Simulation summary

With DFT-r2SCAN, we obtain for NaHg2O2Cl (space group P6222) a volume per atom of 20 Å³ per atom.
With DFT-r2SCAN, we obtain for TaMo5 (space group Cmmm) a total DOS at the Fermi energy calculated with SOC of 0.47 per eV per atom.